First-principles data

Cu3VO4 (P-1) | r²SCAN+U | largest atomic moment 0.84 μB | magnetisation 0.00 T | lead of parallel spins over the best other order -7 meV per magnetic atom
Ca$_{3}$SbTe (P3m1) | r²SCAN+rVV10 (remark: the magnetic order is undecided) | largest atomic moment 0.09 μB | magnetisation 0.05 T | size of the spin polarisation at Fermi level 47 %
Ti$_{3}$B$_{2}$O (Cmmm) | DFT-r2SCAN (remark: the magnetic order is undecided) | largest atomic moment 0.26 μB | magnetisation 0.00 T | size of the spin polarisation at Fermi level 0.00 % | lead of parallel spins over the best other order -1.8 meV per magnetic atom
SnTaS3 (P1) | r²SCAN+rVV10 | largest atomic moment 0.26 μB | magnetisation 0.00 T | size of the spin polarisation at Fermi level 0.00 % | lead of parallel spins over the best other order -11 meV per magnetic atom
Mn$_{3}$Al$_{2}$Si$_{4}$ (C2) | DFT-r2SCAN | largest atomic moment 1.07 μB | magnetisation 0.00 T
Sr$_{2}$InRuO$_{6}$ (P2$_{1}$/c) | DFT-r2SCAN | largest atomic moment 1.59 μB | magnetisation 0.00 T | lead of parallel spins over the best other order -15 meV per magnetic atom
Ni3Pt7B (P3m1) | DFT-r2SCAN (remark: the magnetic order is undecided) | largest atomic moment 1.15 μB | magnetisation 0.09 T | size of the spin polarisation at Fermi level 4 % | lead of parallel spins over the best other order -18 meV per magnetic atom
KMoO$_{2}$ (R$\bar{3}$m) | r²SCANh | largest atomic moment 1.65 μB | magnetisation 0.00 T
La$_{2}$Ni$_{2}$O$_{5}$ (C2/c) | r²SCAN+U | largest atomic moment 1.62 μB | magnetisation 0.00 T | lead of parallel spins over the best other order -25 meV per magnetic atom
Mn$_{3}$Al$_{2}$Sn (P4/mmm) | DFT-r2SCAN (remark: the magnetic order is undecided) | largest atomic moment 3.49 μB | magnetisation 0.00 T | size of the spin polarisation at Fermi level 0.00 % | lead of parallel spins over the best other order -84.2 meV per magnetic atom
Cu$_{2}$NiAlS$_{4}$ (P$\bar{4}$2m) | DFT-r2SCAN (remark: the magnetic order is undecided) | largest atomic moment 1.24 μB | magnetisation 0.00 T | size of the spin polarisation at Fermi level 0.00 %
Fe$_{4}$B$_{6}$O$_{13}$ (I$\bar{4}$2m) | r²SCAN+U+rVV10 | largest atomic moment 3.32 μB | magnetisation 0.00 T | lead of parallel spins over the best other order -32 meV per magnetic atom
CoTi$_{3}$O$_{7}$ (P$\bar{1}$) | DFT-r2SCAN | largest atomic moment 2.46 μB | lead of parallel spins over the best other order -10 meV per magnetic atom
WMnB (Pnma) | DFT-r2SCAN | largest atomic moment 1.92 μB | magnetisation 0.70 T | size of the spin polarisation at Fermi level 12 % | lead of parallel spins over the best other order 64 meV per magnetic atom
Mg$_{2}$FeCo$_{5}$As$_{2}$ (P4/mbm) | DFT-r2SCAN | largest atomic moment 3.02 μB | magnetisation 0.67 T | size of the spin polarisation at Fermi level 11 % | lead of parallel spins over the best other order 35 meV per magnetic atom
Gd$_{2}$IrTe (P2$_{1}$/m) | r²SCAN+rVV10 (remark: the magnetic order is undecided) | largest atomic moment 7.11 μB | magnetisation 0.00 T | size of the spin polarisation at Fermi level 0.00 % | lead of parallel spins over the best other order -1 meV per magnetic atom